Calculated properties

Calculations on a surface N atom (bonded to 2 Ti, and to N of the adsorbate; 1.1 Å above the adsorbate-free surface's top heavy atom) beside adsorbed atomic N on bare, unpassivated (100) TiN (areal coverage of 0.86 per square nanometer) with r2SCAN+rVV10 (remark: a bond of the surface opens) yield a N-Ti bond distance of 2.02 Å and a N–N(adsorbate) bond length of 1.40 Å.